First-principles data

[r2SCAN+rVV10 with HSE06 band edges] film of cubic TmTl (100) on orthorhombic SiS2 (010) (remark: this method failed a lab check: a barrier's change between two metals on one substrate; 4f levels left out): n-type Schottky barrier = 1.65 eV, p-type Schottky barrier = 2.22 eV
[r2SCAN+rVV10 with HSE06 band edges] film of cubic ErAs (100) on cubic AgI (100) (remark: this method failed a lab check: a barrier's change between two metals on one substrate; 4f levels left out): n-type Schottky barrier = 0.728 eV, p-type Schottky barrier = 1.55 eV
[DFT (r2SCAN)] MgPt on amorphous Al2O3 (remark: a learned potential made the glass): work function Φ of the detached electrode = 3.43 eV, ideal work of separation with unrelaxed surfaces = 1.95 J/m²
[r2SCAN+rVV10] SrFI on MgPSe3: Eb = 9.84 meV Å⁻², interlayer separation = 3.72 Å, interface dipole potential step = -0.0233 eV
[r2SCAN+rVV10] hexagonal YbSi2 (10-11) on orthorhombic Bi2S3 (100): shortest interatomic distance across the interface = 2.84 Å, interfacial dipole energy = -0.0236 eV
[DFT (r2SCAN)] niobium gallium carbide MAX phase (space group P63/mmc, hexagonal): ρ_calc = 7.68 g/cm³, energy relative to the most stable decomposition products = -16 meV per atom, E_coh = 6.42 eV/atom, density of states at the Fermi level = 0.43 per eV per atom; vs expt.: density 7.73 g/cm³
[r2SCAN+rVV10] orthorhombic SrCaSi (001) on orthorhombic ZnSiN2 (010), fit 3: ideal work of separation = 1.67 J/m², shortest interatomic distance across the interface = 1.80 Å, interfacial dipole energy = -1.98 eV
[r2SCAN+rVV10 with HSE06 band edges] cubic La2Hf2O7 (110) on monoclinic Zn2V2O7 (021): Ev(La2Hf2O7) - Ev(Zn2V2O7) = 1.12 eV, Ec(La2Hf2O7) - Ec(Zn2V2O7) = 3.57 eV